Task: estimate the r2SCAN result for InVNAs in R3m (remark: doubtful).
Answer: density of electronic states g(E) within roughly 0.2 eV on either side of the Fermi level 0.773 states/eV per atom and mean magnitude of the group velocity on the Fermi surface 3.809 10⁵ m/s

Task: estimate the PBEsol result for Zr2VCN2 in I4mm (lattice parameters set to Ti2VCN2 values).
Answer: density of electronic states g(E) within roughly 0.2 eV on either side of the Fermi level 0.392 states/eV per atom, Drude plasma energy ħω_p averaged over directions 5.800 eV, Drude plasma frequency for light polarized in the basal plane 6.599 eV, ħω_p,c 3.719 eV, mean ρ_0 × λ over crystal directions 8.083 10⁻¹⁶ Ω m² and basal-plane ρλ 6.399 10⁻¹⁶ Ω m²

Q: What does PBEsol give for CaF2-type CoSi2 (at p = 4 GPa)?
A: The density of electronic states g(E) within roughly 0.2 eV on either side of the Fermi level is 0.331 states/eV per atom, the mean magnitude of the group velocity on the Fermi surface is 7.631 10⁵ m/s, the Drude plasma energy ħω_p averaged over directions is 6.534 eV and the mean ρ_0 × λ over crystal directions is 9.114 10⁻¹⁶ Ω m².
In experiments on CoSi2 (Fm-3m) at ambient pressure, the plasma energy is 5.8 eV (optical).

Q: What does PBE give for tetragonal Pt2Si (at p = 6 GPa)?
A: The density of electronic states g(E) within roughly 0.2 eV on either side of the Fermi level is 0.247 states/eV per atom and the mean magnitude of the group velocity on the Fermi surface is 10.44 10⁵ m/s.

Task: estimate the rev-vdW-DF2 result for B2 RhAl in Pm-3m (at 4.5 GPa).
Answer: density of electronic states g(E) within roughly 0.2 eV on either side of the Fermi level 0.251 states/eV per atom and mean magnitude of the group velocity on the Fermi surface 5.649 10⁵ m/s

Task: estimate the LDA result for rock-salt ScN in Fm-3m (+2.4% uniaxial strain along [110]).
Answer: density of electronic states g(E) within roughly 0.2 eV on either side of the Fermi level 0.035 states/eV per atom, strain energy 7.706 meV atom⁻¹ and stress along the uniaxial loading direction (positive for tension) 9.350 GPa

Task: estimate the r2SCAN result for TaIr2Al in P4/mmm.
Answer: density of electronic states g(E) within roughly 0.2 eV on either side of the Fermi level 0.396 states/eV per atom, mean magnitude of the group velocity on the Fermi surface 7.424 10⁵ m/s, arithmetic mean of the Voigt and Reuss shear moduli 144.8 GPa, E_Hill 369.2 GPa, C11 489.6 GPa and C12 149.4 GPa

Q: What does LDA give for V3S2 in R32 (lattice parameters set to Ni3S2 values)?
A: The density of electronic states g(E) within roughly 0.2 eV on either side of the Fermi level is 1.094 states/eV per atom.

Q: What does r2SCAN give for TiAgAl2 in P4/mmm?
A: The density of electronic states g(E) within roughly 0.2 eV on either side of the Fermi level is 0.464 states/eV per atom, the mean magnitude of the group velocity on the Fermi surface is 4.826 10⁵ m/s, the arithmetic mean of the Voigt and Reuss shear moduli is 66.46 GPa, the E_Hill is 168.1 GPa, the C11 is 192.4 GPa and the C12 is 79.66 GPa.

Task: estimate the PBE result for LiAl3 in Pm-3m (lattice parameters set to RhAl3 values).
Answer: density of electronic states g(E) within roughly 0.2 eV on either side of the Fermi level 0.297 states/eV per atom and mean magnitude of the group velocity on the Fermi surface 11.94 10⁵ m/s

Task: estimate the AM05 result for breithauptite (NiSb) in P63/mmc.
Answer: density of electronic states g(E) within roughly 0.2 eV on either side of the Fermi level 0.550 states/eV per atom, mean magnitude of the group velocity on the Fermi surface 6.294 10⁵ m/s, arithmetic mean of the Voigt and Reuss shear moduli 55.85 GPa, E_Hill 146.4 GPa, C11 191.1 GPa and C12 105.2 GPa

Task: estimate the PBEsol result for MoIrCo2 in P4/mmm.
Answer: density of electronic states g(E) within roughly 0.2 eV on either side of the Fermi level 0.879 states/eV per atom, mean magnitude of the group velocity on the Fermi surface 2.869 10⁵ m/s, spin polarisation in the vicinity of the Fermi level 9.71 %, arithmetic mean of the Voigt and Reuss shear moduli 168.2 GPa, E_Hill 427.5 GPa and C11 487.6 GPa

Task: estimate the optB88-vdW result for W3Nb2 in R-3m.
Answer: density of electronic states g(E) within roughly 0.2 eV on either side of the Fermi level 0.477 states/eV per atom

Q: What does revTPSS give for LiPdIn2 in Fm-3m?
A: The density of electronic states g(E) within roughly 0.2 eV on either side of the Fermi level is 0.250 states/eV per atom and the mean magnitude of the group velocity on the Fermi surface is 10.85 10⁵ m/s.

Task: estimate the r2SCAN result for Li2F in P-3m1.
Answer: density of electronic states g(E) within roughly 0.2 eV on either side of the Fermi level 0.122 states/eV per atom, Drude plasma energy ħω_p averaged over directions 4.650 eV, Drude plasma frequency for light polarized in the basal plane 5.628 eV, ħω_p,c 1.227 eV, mean ρ_0 × λ over crystal directions 20.39 10⁻¹⁶ Ω m² and basal-plane ρλ 13.92 10⁻¹⁶ Ω m²

Q: What does PBEsol give for TaCu2Ga in Fm-3m (remark: doubtful)?
A: The density of electronic states g(E) within roughly 0.2 eV on either side of the Fermi level is 0.490 states/eV per atom.